DFT results

We ran GGA-PBEsol on MnRhAsO (Pmmn, No. 59) (spiral order, spins rotating in 90° steps) and found that its average nearest-neighbor distance is 2.205 Å. We ran r²SCAN on Sc2V2O7 (C2/m) (no spin) (remark: doubtful) and found that its a-axis lattice constant is 6.214 Å. We ran SCAN+rVV10 on Cs2GeClBr3 (Immm, No. 71) (biaxial ε∥ = -1%, (001) plane) and found that its effective mass of electrons is 0.16 m₀. We ran GGA-PBEsol on KAg3F6 (Cmmm, No. 65) and found that its E_form is -1.44 eV per atom. We ran HSEsol on Nb4AlC2 (R-3m, No. 166) and found that its V/N is 14.1 Å³ per atom. We ran HSEsol on Y2Zr2O7 (Fd-3m) (+1.2% uniaxial strain along [001]) and found that its calculated VBM–CBM gap is 4.36 eV. We ran rev-vdW-DF2 on GaSeBr7 (Pc, No. 7) ([100] axis strained uniaxially by +1%) and found that its effective mass of electrons is 1.71 m₀. We ran GGA-PBEsol on ZrMn2 (Fd-3m) and found that its DOS within ~0.2 eV of EF is 1.092 states/eV per atom, its spin polarization near the Fermi level is 36.09 % and its maximum site-projected spin moment is 0.788 Bohr magnetons.